DFT results

Task: estimate the DFT (r2SCAN) result for TiV$_5$ (No. 10).
Answer: bulk elastic modulus 172 GPa

Task: estimate the EAM (force field) result for Ag$_8$Cu (No. 2).
Answer: bulk elastic modulus 107 GPa

Q: What does rVV10 give for CdSn$_2$O$_2$Br$_2$ (No. 12)?
A: The bulk elastic modulus is 30 GPa.

Q: What does DFT (PBEsol) give for Au$_4$In$_5$Sn$_3$ (No. 160)?
A: The bulk elastic modulus is 74 GPa.

Q: What does PET-OMat-S (machine-learned potential) give for MgAs$_3$P (No. 7)?
A: The bulk elastic modulus is 45 GPa.

Q: What does DFT (PBEsol) give for CoCu$_4$ (No. 166)?
A: The bulk elastic modulus is 181 GPa.

Q: What does PET-MAD-S 1.6 (machine-learned potential) give for SrRhAuGa2 (P4/nmm)?
A: The bulk elastic modulus is 83 GPa.

Q: What does DFT (PBEsol) give for Yb$_4$H$_4$Br$_3$Cl (No. 107)?
A: The bulk elastic modulus is 22 GPa.

Q: What does DFT (PBEsol) give for HfTa$_3$WC$_5$ (No. 107)?
A: The bulk elastic modulus is 332 GPa.

Q: What does MACE-MPA-0 (machine-learned potential) give for HfZrCu$_6$ (No. 148)?
A: The bulk elastic modulus is 132 GPa.

Task: estimate the PET-MAD-S 1.6 (machine-learned potential) result for Mg4Ag6InHg (P2/m).
Answer: bulk elastic modulus 66 GPa

Q: What does SevenNet-l3i5 (machine-learned potential) give for CdBiO$_3$ (No. 146)?
A: The bulk elastic modulus is 94 GPa.